Computed values

MACE-MPA-0 (machine-learned potential) predicts that InAlO3 (R3c) has a cell volume per atom of 10.6 Å³ per atom.
DFT-LDA predicts that a (11-20) slab of L11 PtPd (7.0 Å film) has a density of electronic states g(E) within roughly 0.2 eV on either side of the Fermi level of 1.948 states/eV per atom.